Relaxed structures from a DFT study of these cases:
- C on O's site with added F near the interface of amorphous SiO2 on amorphous InGaZnO4
- C on O's site near the interface of amorphous SiO2 on amorphous InGaZnO4

They can include metastable forms and reference structures, such as a clean host or a free molecule. Learned potentials proposed many of the starting structures, and made any amorphous part.

A periodic cell (CGa20In20O149Si35Zn20), relaxed in r2SCAN:
245
Lattice="11 0 0 0 11 0 0 0 26.3236" pbc="T T T"
O 6.888 4.538 0.018
Si 9.336 10.076 0.082
O 4.748 10.291 0.104
O 7.64 9.957 0.157
O 9.766 0.552 0.422
O 6.724 1.885 0.383
O 1.57 7.465 0.523
Zn 8.848 2.151 0.6
O 4.642 3.747 0.568
Zn 0.462 5.781 0.59
Ga 6.303 0.149 0.731
O 2.164 2.494 0.731
O 2.097 10.414 0.816
In 5.424 5.796 0.944
O 9.558 6.027 0.995
O 10.031 9.039 1.15
O 6.661 7.473 1.158
In 8.662 7.588 1.898
Ga 0.962 8.729 1.9
Zn 3.028 3.869 1.977
In 1.929 0.995 2.209
O 9.092 3.214 2.188
O 1.101 4.728 2.193
O 6.109 10.795 2.501
O 4.334 5.396 2.692
Zn 4.662 9.384 2.688
O 2.749 8.456 2.838
Ga 10.739 3.596 2.866
O 0.006 7.472 3.079
O 0.781 10.252 3.147
O 6.061 2.837 3.18
O 3.551 10.932 3.325
O 0.501 2.01 3.358
O 3.199 2.542 3.464
Zn 7.914 2.459 3.484
O 8.221 8.572 3.67
Ga 5.601 4.505 3.788
Zn 3.715 6.998 3.751
O 7.066 5.618 3.876
Zn 0.854 5.907 3.907
Zn 7.453 10.303 3.886
In 5.071 1.212 4.018
O 5.194 8.224 4.227
Ga 2.29 9.84 4.165
O 8.611 0.828 4.271
O 10.422 4.515 4.498
In 10.697 0.597 4.694
Zn 6.891 7.409 4.83
In 10.013 8.152 4.798
O 2.472 6.14 4.955
Ga 2.623 2.214 5.198
In 8.462 4.929 5.334
O 6.198 10.91 5.291
O 1.828 0.563 5.428
O 4.838 4.598 5.462
O 7.336 3.155 5.625
O 2.771 9.01 5.707
O 10.725 9.793 5.739
O 8.63 6.937 5.806
Zn 5.079 9.343 5.949
O 4.33 1.906 5.967
O 0.274 6.97 6.114
O 10.149 1.848 6.342
O 1.91 3.569 6.273
Zn 10.919 3.637 6.337
Ga 3.215 4.969 6.29
In 7.961 1.237 6.412
Ga 1.988 7.523 6.512
Ga 5.684 3.499 6.756
O 6.257 7.961 6.877
O 9.476 4.74 7.255
In 2.129 10.472 7.276
O 3.266 6.452 7.412
O 8.288 10.424 7.354
Ga 10.111 6.554 7.534
Zn 10.145 9.758 7.602
O 4.334 10.159 7.612
Ga 4.617 0.974 7.737
O 6.215 1.872 7.717
O 6.553 4.896 7.769
O 4.026 3.946 7.896
Ga 7.584 8.788 7.863
Zn 5.337 6.632 8.022
O 9.288 8.066 8.228
O 1.662 8.569 8.153
O 2.854 1.264 8.312
Zn 10.435 1.606 8.345
O 0.424 10.95 8.405
O 8.559 2.197 8.548
Ga 2.475 3.054 8.501
Ga 8.019 4.036 8.61
O 0.506 6.031 8.735
O 0.628 3.182 8.781
In 2.337 6.977 9.44
O 4.459 7.62 9.511
Ga 6.932 1.509 9.599
O 6.937 9.201 9.553
Ga 10.857 4.598 9.727
O 5.17 0.704 9.777
O 9.023 5.024 9.831
In 4.857 9.599 9.8
Zn 4.99 4.248 9.857
Zn 0.952 9.704 10.016
O 6.75 3.337 10.071
O 3.289 3.09 10.259
O 3.528 5.612 10.621
O 6.311 5.941 10.707
O 2.896 10.117 10.732
O 10.328 10.541 10.713
In 3.164 1.14 10.864
In 8.465 9.642 10.893
Ga 8.079 6.103 11.049
O 7.786 0.826 11.124
O 1.391 8.051 11.087
O 0.686 4.994 11.308
O 9.064 7.6 11.293
O 9.848 2.802 11.436
Ga 4.826 6.749 11.39
Zn 2.474 4.248 11.566
Ga 10.54 1.102 11.703
O 1.302 1.643 11.862
In 7.843 2.993 11.974
O 4.8 8.519 12.065
In 0.082 6.925 12.294
O 5.831 2.787 12.655
O 8.28 5.124 12.674
In 2.698 8.996 12.737
Zn 10.715 4.078 12.805
O 7.629 9.415 12.812
O 3.67 1.204 12.916
O 4.501 5.782 13.175
O 9.96 0.205 13.285
Zn 7.924 0.318 13.31
C 9.525 5.68 13.429
O 2.394 4.243 13.492
O 2.11 6.975 13.451
Zn 8.632 7.79 13.51
O 10.483 8.564 13.527
O 5.963 0.157 13.564
Si 5.129 1.545 13.555
Ga 5.847 9.186 13.55
O 1.401 10.38 13.755
In 1.832 1.804 13.926
Si 3.008 5.708 13.919
O 8.233 2.16 13.967
Si 10.831 10.038 14.049
O 10.866 2.722 14.171
In 5.472 4.185 14.307
O 6.776 7.762 14.456
O 4.111 9.247 14.494
O 4.909 2.319 14.94
Si 9.457 2.564 14.982
Si 9.515 5.464 15.27
O 3.405 5.661 15.504
O 9.001 3.973 15.647
O 6.403 5.327 15.582
O 10.302 10.073 15.595
Si 6.987 6.791 15.755
O 2.091 2.113 15.882
O 10.986 5.625 15.984
O 8.6 6.629 15.965
Si 4.017 9.742 16.059
O 9.675 1.53 16.196
O 5.38 10.571 16.298
O 2.722 10.633 16.394
O 7.875 10.722 16.61
Si 9.472 10.992 16.63
O 4.44 3.829 17.047
Si 3.497 5.13 17.042
Si 2.452 1.106 17.057
O 6.407 7.49 17.076
O 4.01 8.526 17.114
Si 6.479 0.19 17.29
O 6.306 1.802 17.39
Si 0.49 5.474 17.517
O 1.991 4.852 17.562
O 3.762 1.496 17.946
Si 4.964 2.568 17.911
Si 5.038 7.572 17.915
O 4.247 6.172 18.029
O 1.261 1.048 18.144
O 10.006 10.727 18.125
O 0.554 6.96 18.185
O 10.503 4.545 18.42
O 6.322 10.6 18.796
Si 10.943 0.729 18.986
O 10.046 2.054 19.257
O 5.331 3.117 19.397
O 5.543 8.138 19.356
Si 1.088 7.376 19.644
O 2.537 8.114 19.588
Si 10.302 3.576 19.705
Si 5.727 9.652 19.949
O 0.354 0.04 20.38
O 3.103 4.056 20.413
O 0.076 8.404 20.386
O 4.21 10.004 20.422
O 1.272 6.046 20.538
O 0.632 3.532 20.618
Si 4.683 3.87 20.653
O 9.089 4.098 20.673
O 5.266 5.372 20.856
Si 3.238 8.799 20.89
Si 1.736 4.598 21.058
Si 0.528 9.707 21.258
O 6.617 9.772 21.287
O 3.984 7.63 21.748
O 2.056 9.475 21.754
O 4.94 3.018 22.004
Si 4.979 6.4 22.071
Si 8.802 3.944 22.258
O 6.431 6.972 22.449
O 7.525 2.995 22.513
O 10.681 9.869 22.599
O 1.888 4.72 22.662
O 8.852 8.026 22.847
Si 6.645 10.356 22.815
O 5.99 0.835 22.901
Si 6.077 2.434 22.988
O 10.143 3.416 22.995
O 8.497 5.388 22.997
Si 7.818 6.858 23.223
O 8.22 10.581 23.159
O 4.348 5.533 23.315
Si 9.364 9.477 23.394
Si 2.893 5.041 23.875
O 5.964 9.363 23.871
O 5.769 2.923 24.507
Si 10.558 3.424 24.568
O 2.354 6.331 24.716
O 0.723 2.332 24.825
O 2.943 3.677 24.77
O 7.564 6.899 24.837
O 9.719 9.432 24.964
O 2.986 0.904 25.136
O 2.848 9.066 25.086
O 10.9 4.913 25.171
O 9.122 3.159 25.319
Si 2.235 2.351 25.432
In 8.708 5.257 25.642
In 6.178 8.437 25.649
Si 2.762 7.551 25.706
Si 3.157 10.457 25.908
Si 5.947 3.21 26.088
O 4.315 7.249 26.185

A periodic cell (CGa20In20O149Si35Zn20, charge -1, net moment 1 μB), relaxed in r2SCAN:
245
Lattice="11 0 0 0 11 0 0 0 26.3236" pbc="T T T"
O 6.854 4.568 0.011
O 7.606 9.988 0.14
Si 9.299 10.086 0.09
O 4.73 10.33 0.071
O 9.741 0.569 0.377
O 6.705 1.917 0.386
O 1.536 7.504 0.504
Zn 8.839 2.167 0.625
O 4.61 3.775 0.565
Zn 0.461 5.801 0.563
Ga 6.277 0.182 0.72
O 2.146 2.522 0.71
O 2.082 10.446 0.811
In 5.39 5.826 0.963
O 9.565 6.06 0.978
O 6.629 7.503 1.172
O 9.985 9.068 1.178
In 8.635 7.575 1.922
Ga 0.931 8.743 1.902
Zn 3.015 3.893 1.981
O 9.066 3.313 2.146
In 1.949 1.03 2.202
O 1.108 4.774 2.165
O 6.109 10.799 2.485
O 4.316 5.416 2.716
Zn 4.686 9.371 2.684
Ga 10.725 3.655 2.827
O 2.739 8.462 2.816
O 6.023 2.879 3.149
O 10.989 7.502 3.088
O 0.445 2.03 3.241
O 0.757 10.245 3.168
O 3.574 10.937 3.306
O 3.153 2.538 3.435
Zn 7.895 2.582 3.474
O 8.187 8.555 3.684
Ga 5.607 4.543 3.803
Zn 3.693 7.015 3.764
Zn 7.519 10.334 3.812
O 7.066 5.672 3.911
Zn 0.874 5.949 3.881
In 5.111 1.212 4.01
Ga 2.309 9.852 4.126
O 8.602 0.91 4.167
O 5.168 8.237 4.251
O 10.439 4.585 4.464
In 10.684 0.646 4.613
In 10.014 8.231 4.796
Zn 6.896 7.44 4.868
O 2.459 6.155 4.986
Ga 2.622 2.199 5.186
O 6.303 10.899 5.272
O 1.767 0.561 5.387
In 8.482 4.978 5.371
O 7.389 3.196 5.54
O 4.839 4.573 5.479
O 2.669 9.044 5.697
O 10.165 9.993 5.774
O 4.303 1.827 5.905
O 8.689 6.977 5.881
Zn 5.139 9.366 5.918
O 0.283 7.154 6.147
O 10.194 1.921 6.247
In 8.025 1.228 6.306
O 1.936 3.571 6.26
Zn 10.954 3.713 6.263
Ga 3.222 4.964 6.303
Ga 2.023 7.545 6.545
Ga 5.751 3.516 6.753
O 6.296 7.983 6.883
O 9.562 4.798 7.278
In 2.165 10.525 7.259
O 3.281 6.452 7.428
O 6.272 1.843 7.51
Ga 10.064 6.676 7.495
O 4.345 10.094 7.548
Ga 4.694 0.911 7.689
O 6.65 4.942 7.689
Zn 10.03 9.948 7.707
O 8.037 10.674 7.85
O 4.091 3.931 7.938
Ga 7.543 8.827 7.948
Zn 5.386 6.571 7.989
Zn 10.554 1.731 8.247
O 1.776 8.646 8.229
O 2.94 1.266 8.264
O 9.288 8.207 8.276
O 0.45 0.029 8.376
O 8.689 2.233 8.414
Ga 2.544 3.021 8.546
Ga 8.051 4.016 8.603
O 0.476 6.193 8.735
O 0.716 3.268 8.808
Ga 7.177 1.219 9.275
In 2.347 7.016 9.457
O 5.334 0.548 9.567
Ga 10.88 4.714 9.629
O 4.574 7.436 9.582
O 6.941 8.868 9.691
O 6.762 3.086 9.754
O 9.039 5.031 9.848
In 4.887 9.477 9.782
Zn 5.031 3.964 9.895
Zn 1.117 9.773 9.987
O 3.29 3.07 10.328
O 10.425 10.384 10.725
O 3.212 5.682 10.767
In 8.549 9.494 10.841
O 3.038 10.204 10.764
O 7.872 0.635 10.95
In 3.592 1.171 11.055
O 5.979 5.322 11.085
O 1.477 8.148 11.164
O 0.504 5.019 11.348
O 9.741 2.623 11.403
Ga 8.424 5.822 11.44
Ga 4.652 6.605 11.497
Zn 2.343 4.188 11.619
O 9.233 7.425 11.587
Ga 10.56 0.986 11.663
In 7.613 2.757 11.724
O 1.303 1.641 11.908
O 5.472 2.035 12.033
C 6.948 4.859 12.132
O 4.756 8.428 12.101
In 0.257 6.954 12.394
Zn 10.725 3.785 12.646
O 7.539 9.361 12.69
In 2.718 9.05 12.774
O 9.893 0.071 13.246
Zn 7.868 0.251 13.192
O 3.565 0.889 13.235
O 4.368 5.788 13.265
Si 5.093 1.431 13.511
O 2.222 4.245 13.541
O 10.026 5.529 13.567
O 2.048 6.978 13.569
Zn 8.535 7.967 13.607
Ga 5.765 9.166 13.555
O 5.973 0.061 13.747
O 10.418 8.434 13.732
O 1.314 10.307 13.823
O 8.127 2.097 13.854
In 1.732 1.666 13.976
In 5.919 4.41 13.985
Si 2.912 5.659 14.014
Si 10.754 9.97 14.105
O 10.777 2.635 14.186
O 6.707 7.856 14.539
O 4.035 9.189 14.547
O 5.201 2.594 14.595
Si 9.312 2.521 14.887
Si 9.667 5.42 15.158
O 8.911 4.019 15.411
O 8.642 6.645 15.525
O 3.246 5.683 15.601
O 10.229 10.127 15.64
O 6.26 5.407 15.693
Si 6.996 6.799 15.753
O 2.111 1.956 15.916
O 10.994 5.532 16.072
Si 3.975 9.658 16.113
O 9.468 1.58 16.192
O 5.253 10.612 16.328
Si 9.352 0.034 16.642
O 2.649 10.457 16.57
O 7.777 10.68 16.599
O 4.327 3.726 17.042
Si 2.412 0.982 17.132
Si 3.509 5.103 17.078
O 4.168 8.414 17.116
O 6.636 7.454 17.185
Si 6.398 0.172 17.29
O 6.237 1.783 17.397
Si 0.503 5.443 17.601
O 2.018 4.888 17.719
Si 4.888 2.522 17.938
Si 5.196 7.483 17.94
O 3.716 1.411 18.019
O 4.396 6.083 18.035
O 9.883 10.775 18.14
O 1.191 1.005 18.191
O 0.476 6.953 18.213
O 10.489 4.516 18.467
O 6.293 10.565 18.792
Si 10.859 0.717 19.019
O 9.99 2.052 19.309
O 5.277 3.093 19.411
O 5.608 8.08 19.401
O 2.495 8.081 19.577
Si 1.04 7.364 19.662
Si 10.273 3.566 19.758
Si 5.731 9.614 19.955
O 0.252 0.017 20.412
O 3.073 4.064 20.447
O 0.039 8.391 20.414
O 4.202 9.951 20.391
O 1.214 6.03 20.549
O 0.607 3.51 20.662
Si 4.651 3.854 20.671
O 9.056 4.116 20.696
O 5.261 5.346 20.871
Si 3.213 8.77 20.868
Si 1.702 4.594 21.084
Si 0.497 9.693 21.283
O 6.611 9.788 21.29
O 3.946 7.601 21.732
O 2.043 9.481 21.724
O 4.901 2.996 22.018
Si 4.96 6.388 22.071
Si 8.762 3.955 22.28
O 6.404 6.977 22.447
O 7.484 3.006 22.519
O 1.849 4.745 22.681
O 10.694 9.831 22.651
O 8.823 8.028 22.844
Si 6.646 10.361 22.822
O 5.984 0.835 22.922
Si 6.045 2.435 23.007
O 10.105 3.419 22.999
O 8.461 5.397 23.012
Si 7.784 6.868 23.238
O 8.225 10.587 23.151
O 4.324 5.532 23.316
Si 9.348 9.464 23.415
Si 2.866 5.062 23.886
O 5.969 9.355 23.862
O 5.734 2.933 24.517
Si 10.532 3.436 24.571
O 2.334 6.361 24.711
O 0.702 2.346 24.806
O 2.923 3.695 24.762
O 7.535 6.914 24.846
O 9.681 9.404 24.985
O 2.958 0.924 25.111
O 2.824 9.097 25.072
O 10.884 4.926 25.154
O 9.101 3.173 25.326
Si 2.211 2.369 25.422
In 8.685 5.267 25.661
Si 2.738 7.585 25.702
In 6.153 8.46 25.665
Si 3.134 10.486 25.898
Si 5.919 3.237 26.098
O 4.286 7.279 26.181

A periodic cell (CGa20In20O149Si35Zn20, charge +6), relaxed in r2SCAN:
245
Lattice="11 0 0 0 11 0 0 0 26.3236" pbc="T T T"
Si 9.375 10.017 0.107
O 4.639 10.186 0.214
Zn 8.818 1.99 0.251
O 7.719 10.013 0.271
O 6.743 1.827 0.416
Zn 0.487 5.701 0.391
O 9.979 0.485 0.506
O 1.616 7.341 0.534
O 1.942 2.345 0.646
Ga 6.229 0.071 0.672
O 4.639 3.599 0.665
O 1.92 10.222 0.754
O 9.586 5.928 0.926
In 5.398 5.729 0.996
O 6.604 7.452 1.11
O 10.075 8.98 1.155
In 0.839 0.786 1.579
In 8.618 7.521 1.667
O 9.177 3.149 1.79
Ga 0.985 8.618 1.838
Zn 2.919 3.611 1.853
O 1.107 4.674 2.077
O 6.039 10.838 2.474
Zn 4.518 9.498 2.613
Ga 10.704 3.592 2.667
O 4.144 5.5 2.654
O 2.69 8.552 2.837
Zn 7.856 2.409 2.861
O 0.007 7.459 3.082
O 0.503 2.026 3.242
O 0.573 10.237 3.162
O 3.529 0.027 3.44
O 8.105 8.514 3.447
O 6.182 2.871 3.504
Zn 0.898 5.866 3.644
Zn 7.519 10.323 3.634
O 3.505 2.975 3.653
O 6.743 5.534 3.698
Ga 5.145 4.4 3.785
Zn 3.597 7.07 3.752
O 8.599 0.957 3.942
In 5.072 1.212 3.996
Ga 2.195 9.994 4.085
O 10.272 4.478 4.293
O 5.075 8.307 4.289
Zn 6.76 7.376 4.465
In 10.636 0.641 4.648
In 9.858 8.25 4.603
In 8.259 4.817 4.886
O 2.247 6.264 5.004
Ga 2.583 2.261 5.085
O 6.366 10.97 5.216
O 1.68 0.688 5.416
O 4.698 4.821 5.568
O 8.465 6.821 5.583
O 2.234 9.103 5.681
O 9.742 9.997 5.708
Zn 5.215 9.442 5.905
In 7.927 1.121 6.036
O 4.299 1.93 6.024
O 7.177 3.275 6.111
Zn 10.786 3.608 6.08
O 1.737 3.559 6.179
O 9.912 1.883 6.296
Ga 2.957 5.044 6.306
O 10.905 7.439 6.318
Ga 1.726 7.559 6.5
Ga 5.292 3.443 6.696
O 9.249 4.674 6.917
O 6.469 8.318 6.991
Ga 9.575 6.496 7.172
O 4.243 10.3 7.325
In 2.135 10.578 7.254
Zn 10.482 9.358 7.427
O 2.52 6.319 7.593
Ga 7.797 3.879 7.847
O 3.741 4.03 7.818
O 7.774 0.088 7.916
Ga 4.605 0.997 7.873
Zn 5.797 6.867 8.03
Ga 7.517 9.262 8.136
O 5.903 2.339 8.151
O 0.262 10.95 8.168
Zn 10.249 1.574 8.295
O 6.34 5.031 8.279
O 9.041 8.078 8.278
O 1.471 8.678 8.259
O 2.81 1.306 8.453
Ga 2.295 3.077 8.512
O 8.529 2.575 8.887
O 0.484 3.157 8.856
O 10.334 5.91 8.961
O 4.61 7.804 9.203
Ga 7.108 1.248 9.298
Zn 4.766 4.43 9.51
In 2.604 7.304 9.469
O 5.258 0.566 9.697
Ga 9.298 7.109 9.904
O 7.17 9.258 9.948
Ga 10.582 4.296 10.009
Zn 0.957 9.86 9.973
In 5.038 9.562 10.14
O 3.265 3.224 10.251
O 8.42 5.481 10.513
O 2.897 10.161 10.573
O 10.471 10.956 10.648
O 3.728 5.803 10.663
In 3.21 1.202 10.756
O 7.693 0.947 11.035
C 7.226 5.429 10.979
O 1.535 8.168 11.109
O 6.662 4.298 11.165
O 6.628 6.53 11.22
O 0.653 5.168 11.268
In 8.663 10.032 11.303
O 9.571 8.028 11.387
O 9.901 3.029 11.468
Zn 2.515 4.447 11.532
Ga 4.87 6.669 11.849
Ga 10.765 1.314 11.869
O 1.533 1.808 12.078
In 7.818 2.694 12.116
O 4.841 8.536 12.12
In 0.329 7.114 12.417
O 4.036 0.46 12.518
In 2.824 9.303 12.708
Zn 0.144 4.119 12.932
O 5.858 2.586 12.969
O 7.687 9.571 13.124
O 9.948 0.138 13.204
O 4.442 5.646 13.327
Si 5.024 1.274 13.493
O 2.165 4.467 13.483
O 2.231 7.172 13.533
O 10.211 5.734 13.605
Ga 5.826 9.229 13.716
Zn 8.642 8.057 13.842
O 10.541 8.56 13.78
O 1.424 10.487 13.807
Si 2.937 5.813 14.03
O 6.017 0.144 14.064
O 8.342 2.158 14.099
O 10.935 2.618 14.115
Si 10.87 10.104 14.121
Zn 7.954 0.246 14.238
In 1.925 1.699 14.201
O 6.577 7.628 14.334
O 4.039 2.099 14.533
In 5.124 3.907 14.628
O 4.087 9.292 14.552
Si 9.592 2.649 15.047
O 6.678 5.034 15.07
Si 9.839 5.615 15.194
O 8.642 6.727 15.423
O 9.268 4.152 15.498
Si 6.96 6.541 15.491
O 3.398 5.602 15.578
O 10.351 10.288 15.642
O 0.137 5.844 16.098
O 1.756 1.881 16.18
Si 4.032 9.602 16.178
O 9.717 1.71 16.338
O 7.917 10.879 16.423
O 5.432 10.343 16.494
O 2.773 10.499 16.595
Si 9.526 0.154 16.73
O 4.455 3.736 16.873
O 6.453 6.997 16.931
O 4.106 8.234 17.01
Si 3.492 5.071 17.134
Si 6.527 0.159 17.316
Si 2.372 0.928 17.306
O 6.209 1.758 17.267
O 2.006 4.784 17.648
Si 0.542 5.515 17.643
Si 4.933 2.529 17.936
Si 5.18 7.375 17.872
O 3.714 1.503 18.031
O 4.336 6.005 18.128
O 9.902 10.767 18.22
O 0.639 6.965 18.324
O 10.459 4.566 18.365
O 1.307 0.729 18.486
O 6.618 10.623 18.828
Si 10.863 0.686 19.186
O 10.051 2.08 19.237
O 5.81 8.113 19.165
O 5.344 3.206 19.328
O 2.652 8.106 19.603
Si 10.281 3.61 19.673
Si 1.204 7.394 19.767
Si 5.933 9.586 19.892
O 4.398 9.961 20.25
O 3.132 4.05 20.401
O 0.641 3.583 20.524
O 0.207 8.44 20.48
O 0.063 0.058 20.641
O 9.05 4.142 20.6
Si 4.709 3.896 20.654
O 1.387 6.078 20.676
Si 3.365 8.87 20.85
O 5.295 5.393 20.88
Si 1.765 4.568 21.072
O 6.723 9.64 21.292
Si 0.618 9.734 21.375
O 2.217 9.681 21.649
O 4.086 7.712 21.756
O 4.962 2.993 21.97
Si 4.989 6.414 22.101
Si 8.794 3.949 22.183
O 7.52 3.022 22.488
O 6.428 6.95 22.579
O 1.879 4.534 22.684
O 6.096 0.801 22.786
O 10.173 3.384 22.822
O 10.913 9.693 22.81
Si 6.786 10.34 22.774
Si 6.102 2.395 22.944
O 8.894 8.001 22.853
O 8.538 5.361 23.003
O 8.376 10.573 23.064
Si 7.873 6.831 23.241
O 4.296 5.518 23.298
Si 9.459 9.429 23.394
Si 2.884 4.934 23.866
O 6.111 9.466 23.951
Si 10.559 3.331 24.384
O 5.758 2.795 24.506
O 0.701 2.214 24.666
O 2.292 6.188 24.738
O 2.963 3.574 24.795
O 7.66 6.862 24.872
O 9.697 9.415 24.995
O 2.927 0.776 25.148
O 9.08 3.034 25.068
O 10.865 4.775 25.096
O 2.853 8.943 25.065
Si 2.184 2.243 25.338
In 8.696 5.113 25.576
In 6.144 8.285 25.55
Si 2.772 7.423 25.67
Si 3.08 10.33 25.903
Si 5.911 3.138 26.073
O 4.334 7.112 26.099
O 6.838 4.476 26.319

A periodic cell (CGa20In20O149Si35Zn20, charge +6), relaxed in r2SCAN:
245
Lattice="11 0 0 0 11 0 0 0 26.3236" pbc="T T T"
O 6.875 4.574 0.113
Si 9.385 10.107 0.086
O 7.722 10.111 0.224
O 4.683 10.288 0.173
Zn 8.833 2.089 0.277
Zn 0.483 5.776 0.419
O 9.988 0.57 0.509
O 6.759 1.919 0.508
O 1.631 7.416 0.524
O 1.953 2.431 0.649
Ga 6.253 0.153 0.73
O 4.645 3.694 0.714
O 1.959 10.306 0.761
O 9.582 6.017 0.925
In 5.414 5.846 1.036
O 6.635 7.562 1.09
O 10.08 9.059 1.125
In 0.856 0.859 1.575
In 8.638 7.614 1.69
O 9.178 3.196 1.841
Ga 1.011 8.687 1.828
Zn 2.934 3.669 1.889
O 1.103 4.733 2.103
O 6.057 10.873 2.525
Ga 10.702 3.659 2.706
O 4.19 5.545 2.697
Zn 4.527 9.562 2.659
O 2.705 8.617 2.85
Zn 7.863 2.468 2.918
O 0.04 7.493 3.027
O 0.568 10.276 3.153
O 0.491 2.07 3.253
O 3.516 0.11 3.442
O 8.149 8.574 3.493
O 6.205 2.904 3.618
O 3.512 3.009 3.672
Zn 0.923 5.921 3.687
Zn 3.633 7.126 3.737
Ga 5.164 4.432 3.85
O 6.747 5.587 3.8
Zn 7.498 10.354 3.764
O 8.516 1.023 4.065
In 5.082 1.241 4.063
Ga 2.185 10.073 4.093
O 10.243 4.521 4.332
O 5.104 8.364 4.28
Zn 6.792 7.43 4.508
In 10.567 0.706 4.629
In 9.96 8.279 4.589
In 8.26 4.881 5.008
O 2.341 6.258 4.977
Ga 2.571 2.241 5.078
O 6.324 10.952 5.333
O 1.621 0.669 5.419
O 8.556 6.909 5.604
O 4.717 4.745 5.653
O 2.438 9.153 5.681
O 9.848 10.001 5.679
O 4.243 1.895 6.049
Zn 5.13 9.386 5.965
O 1.7 3.585 6.067
Zn 10.761 3.623 6.085
O 0.126 7.301 6.139
In 7.79 1.279 6.191
O 7.284 3.418 6.241
O 9.895 1.877 6.335
Ga 2.967 4.952 6.267
Ga 1.9 7.585 6.447
Ga 5.404 3.448 6.842
O 6.179 7.985 7.023
O 9.4 4.793 7.082
Ga 9.755 6.625 7.094
In 1.948 10.508 7.256
O 2.998 6.424 7.462
Zn 9.796 9.95 7.573
O 4.29 10.072 7.613
Ga 4.491 0.887 7.832
O 6.058 1.846 7.83
O 3.645 3.851 7.904
Zn 5.173 6.589 7.926
O 7.876 10.682 7.921
Ga 7.286 8.874 8.144
Ga 7.936 4.073 8.164
O 6.117 4.768 8.221
Zn 10.238 1.662 8.326
O 8.975 7.943 8.296
O 1.619 8.652 8.29
O 2.713 1.12 8.36
O 0.175 10.965 8.361
Ga 2.281 2.849 8.648
O 8.434 2.361 8.732
O 0.481 3.188 8.8
O 10.978 6.292 8.982
Ga 7.108 1.031 9.22
In 2.184 6.953 9.416
Zn 4.635 4.162 9.614
O 4.422 7.453 9.577
Ga 10.63 4.547 9.664
O 8.79 5.013 9.699
O 5.102 0.564 9.826
Ga 9.268 6.834 9.812
In 4.743 9.484 9.83
O 6.866 8.955 9.928
Zn 0.917 9.651 9.988
O 3.153 2.897 10.374
O 3.281 5.468 10.574
O 7.683 0.59 10.891
O 6.121 3.522 10.891
O 2.887 10.055 10.887
O 10.367 10.396 10.869
O 1.393 7.954 11.139
In 3.33 1.025 11.217
O 6.312 5.737 11.212
O 0.39 4.887 11.338
Ga 4.598 6.564 11.333
In 8.41 9.658 11.253
O 9.203 7.571 11.447
O 9.639 2.43 11.628
Zn 2.209 4.109 11.554
C 6.514 4.534 11.574
Ga 10.646 0.886 11.938
O 1.376 1.552 12.095
O 4.686 8.252 12.116
In 7.662 2.126 12.278
In 0.222 6.837 12.441
Zn 10.419 3.828 12.699
O 7.136 4.26 12.691
In 2.656 8.915 12.756
O 4.414 5.593 13.103
O 7.453 9.286 13.201
O 6.292 0.717 13.299
O 3.69 0.889 13.435
O 9.808 10.888 13.387
O 2.256 4.156 13.502
O 2.121 6.859 13.529
Zn 8.544 7.563 13.512
O 10 5.537 13.642
Ga 5.777 8.543 13.577
O 10.343 8.265 13.741
O 1.293 10.051 13.817
Si 2.98 5.552 13.95
In 1.89 2.039 14.113
Si 5.085 1.205 14.223
O 10.858 2.646 14.181
Si 10.754 9.768 14.184
Zn 7.939 10.993 14.236
O 8.271 2.01 14.32
O 6.685 7.068 14.302
In 5.703 4.562 14.45
O 4.251 9.187 14.495
O 5.058 2.698 14.69
Si 9.561 2.538 15.155
Si 9.865 5.458 15.284
O 3.578 5.516 15.466
O 8.822 6.672 15.645
O 9.233 4.033 15.677
O 10.243 9.946 15.727
O 5.333 0.147 15.775
Si 7.206 6.615 15.844
O 0.252 5.699 16.041
Si 4.106 9.915 15.957
O 2.164 2.234 16.067
O 6.666 5.145 16.067
O 9.885 1.504 16.341
O 2.782 10.716 16.302
O 7.859 10.89 16.377
Si 9.525 10.982 16.733
O 6.725 7.677 16.925
Si 6.486 0.43 17.138
Si 3.635 5.255 17.106
O 4.531 8.967 17.142
Si 2.477 1.117 17.163
O 4.468 3.905 17.248
O 6.324 2.002 17.339
Si 0.615 5.59 17.631
O 2.16 5.109 17.696
O 4.475 6.452 17.787
Si 5.382 7.769 17.848
O 3.843 1.469 17.986
Si 4.978 2.631 18.068
O 1.261 0.859 18.168
O 0.512 7.069 18.266
O 9.884 10.721 18.257
O 10.607 4.573 18.374
O 6.285 10.661 18.518
Si 10.92 0.726 19.064
O 10.092 2.103 19.194
O 5.883 8.225 19.303
O 5.388 3.038 19.562
O 2.583 8.154 19.552
Si 10.341 3.621 19.673
Si 1.126 7.445 19.715
Si 5.845 9.771 19.851
O 4.302 10.023 20.236
O 3.146 4.09 20.394
O 0.312 0.114 20.481
O 0.157 8.477 20.486
O 0.67 3.567 20.574
O 9.087 4.155 20.57
O 1.329 6.084 20.556
Si 4.701 3.891 20.753
Si 3.325 8.869 20.817
O 5.31 5.391 20.868
Si 1.772 4.618 21.05
O 6.711 10.022 21.173
Si 0.631 9.785 21.334
O 4.082 7.711 21.671
O 2.2 9.616 21.698
O 4.88 3.095 22.145
Si 5.025 6.458 22.056
Si 8.796 4.031 22.159
O 7.484 3.149 22.477
O 6.469 7.041 22.451
O 1.921 4.675 22.658
O 10.852 9.89 22.72
O 10.154 3.459 22.836
O 8.894 8.122 22.836
Si 6.76 10.485 22.759
O 6.069 0.93 22.934
O 8.572 5.475 22.925
Si 6.097 2.525 23.04
O 8.345 10.696 23.063
Si 7.882 6.929 23.182
O 4.351 5.616 23.304
Si 9.441 9.559 23.366
O 6.108 9.464 23.823
Si 2.927 5.032 23.855
Si 10.551 3.434 24.397
O 5.826 2.946 24.599
O 0.703 2.325 24.677
O 2.332 6.282 24.724
O 2.977 3.666 24.783
O 7.62 6.926 24.809
O 9.723 9.54 24.96
O 2.928 0.87 25.144
O 9.074 3.141 25.093
O 10.859 4.885 25.092
O 2.877 9.034 25.067
Si 2.192 2.342 25.34
In 6.151 8.402 25.526
In 8.683 5.226 25.575
Si 2.794 7.511 25.669
Si 3.108 10.426 25.898
O 4.353 7.212 26.119
Si 5.944 3.242 26.172
